Computed values

| Formula | Space group | System | Functional | Result |
|---|---|---|---|---|
| yttrium gold aluminum silicide YAu2Al4Si | No. 129 | Al_Au[0] (8-fold site), 32 atoms per supercell | r²SCAN+SOC | near-Fermi-level density of states (DOS, window half-width ≈ 0.4 eV) 0.230 states/eV per atom |
| AgCrTeF2 | No. 10 | - | GGA-PBEsol | near-Fermi-level density of states (DOS, window half-width ≈ 0.4 eV) 0.262 states/eV per atom; spin polarization near E_F 57.10 %; largest atomic spin magnetic moment 2.859 Bohr magnetons |
| gallium tin bismuth arsenide Ga2Sn4BiAs | No. 82 | - | BEEF-vdW | near-Fermi-level density of states (DOS, window half-width ≈ 0.4 eV) 0.174 states/eV per atom; alloy formation enthalpy from the I-42d parent compounds GaSn2Bi and GaSn2As 11.59 meV/atom |
| Ti4C2PSe | No. 187 | P_Se[0], 32 atoms per supercell | r²SCAN+SOC | near-Fermi-level density of states (DOS, window half-width ≈ 0.4 eV) 0.430 states/eV per atom |
| Mg2Pd5Al intermetallic | No. 55 | Cd_Mg, on 1 of 8 sublattice sites | HLE17 | near-Fermi-level density of states (DOS, window half-width ≈ 0.4 eV) 0.221 states/eV per atom |
| NiPdIr4Si4 | C2/m | - | HSE | near-Fermi-level density of states (DOS, window half-width ≈ 0.4 eV) 0.313 states/eV per atom; alloy formation enthalpy from the P-3m1 parent compounds NiIr2Si2 and PdIr2Si2 5.657 meV/atom |
| MnP-type WP | No. 62 | In_W, on 1 of 16 sublattice sites | GGA-PBEsol | near-Fermi-level density of states (DOS, window half-width ≈ 0.4 eV) 0.472 states/eV per atom |
| Sr2CaAu2 intermetallic | No. 127 | - | GGA-PBEsol | near-Fermi-level density of states (DOS, window half-width ≈ 0.4 eV) 0.574 states/eV per atom |